HSEsol gives NaLa2AuO6 (P2_1/c, #14) a formation enthalpy of -2.10 eV atom⁻¹.